Simulation summary

[r²SCAN] PbHfO4 in Cmmm: theoretical lowest direct bandgap = 1.46 eV
[HSE06 with charge correction, and PBE+U band edges corrected to HSE06] Na–O in AlN: trap level above the valence band edge = 1.634 eV
[r²SCAN] MoS2:Nb ([Nb] = 10^19.8 cm⁻³, growth temperature 1100 °C, anion share 0.76) (remark: in holes, at the solubility limit): log10 of the doping limit in cm⁻³ = 20.85
[r²SCAN] tetragonal NiSmSb2 in P4/nmm, tetragonal (remark: 4f levels left out): theoretical E_g = 0.00 eV
[r²SCAN] monoclinic Zr2Hf in Cm, monoclinic, (010) slab: workfunction = 4.17 eV
[r²SCAN] hexagonal ZnCaSi in P63/mmc, hexagonal: ρ_calc = 3.51 g/cc, atomisation energy per atom = 3.27 eV/atom, Fermi-level density of states = 0.139 per eV per atom
[r²SCAN] orthorhombic Cu2NiBa3 in Cmcm, orthorhombic, (041) slab, no spin: workfunction = 2.34 eV
[r²SCAN] WS2:As ([As] = 10^19.5 cm⁻³, growth temperature 1100 °C, anion share 0.85) (remark: an upper limit): log₁₀ of the charge carried by compensating defects in e per cm³ = 12
[r²SCAN] rock-salt ScS in Fm-3m, (100) surface: E_surf = 0.59 J/m2
[HSE06] Si(111) with coverages θ_H = 2/3 and θ_I = 1/3 at strain ε = +2.5%: IE = 5.34 eV, EA = 4.38 eV
[r²SCAN] Pd2CuAg5 in P4/mmm: ρ_calc = 10.61 g/cc, energy relative to competing phases = 25 meV/atom, atomisation energy per atom = 3.36 eV/atom, Fermi-level density of states = 0.26 per eV per atom
[PBE (five facets)] AuAl2 (C1) with Al richness of 0.7: proportion of the predominant facets = 51.7 %